Simulation summary

GaTiSc2 (space group P4/mmm, tetragonal) / r2SCAN / atomic volume 19.7 A^3/atom